DFT results

I-42m Cu2CdGeSe4(001) on P63/mmc WSe2(0001) was studied in r2SCAN+rVV10 with HSE06 band edges, where its valence band offset (Cu2CdGeSe4 relative to WSe2) equals 0.214 eV and its conduction band offset (Cu2CdGeSe4 relative to WSe2) equals -0.373 eV.
Pn-3m Cu2O(111) on Fd-3m Mg2GeO4(111) was studied in r2SCAN+rVV10 with HSE06 band edges, where its valence band offset (Cu2O relative to Mg2GeO4) equals 3.01 eV and its conduction band offset (Cu2O relative to Mg2GeO4) equals -0.291 eV.
cubic GaAs(110) grown on cubic SiC2N4(110) was studied in r2SCAN+rVV10 with HSE06 band edges, where its valence band offset (GaAs relative to SiC2N4) equals 2.76 eV and its conduction band offset (GaAs relative to SiC2N4) equals -1.49 eV.
Within r2SCAN+rVV10 with HSE06 band edges, rhombohedral Bi2Se3(0001) grown on cubic ZrO2(111) is found to have a valence band offset (Bi2Se3 relative to ZrO2) of 1.96 eV and a conduction band offset (Bi2Se3 relative to ZrO2) of -2.81 eV.
I4/mmm K2MgH4(001) on Fd-3m Si(100) was studied in r2SCAN+rVV10 with HSE06 band edges, where its valence band offset (K2MgH4 relative to Si) equals -3.58 eV and its conduction band offset (K2MgH4 relative to Si) equals -0.0915 eV.
trigonal CaZn2As2(0001) grown on rhombohedral CaGa2As2(20-25) was studied in r2SCAN+rVV10 with HSE06 band edges, where its valence band offset (CaZn2As2 relative to CaGa2As2) equals -0.703 eV and its conduction band offset (CaZn2As2 relative to CaGa2As2) equals 0.108 eV.
cubic GaP(100) grown on tetragonal CaHCl(001) was studied in r2SCAN+rVV10 with HSE06 band edges, where its valence band offset (GaP relative to CaHCl) equals 2.19 eV and its conduction band offset (GaP relative to CaHCl) equals -0.515 eV.
C2/m Zn2V2O7(021) on F-43m AlSb(110) was studied in r2SCAN+rVV10 with HSE06 band edges, where its valence band offset (Zn2V2O7 relative to AlSb) equals -3.15 eV and its conduction band offset (Zn2V2O7 relative to AlSb) equals -1.25 eV.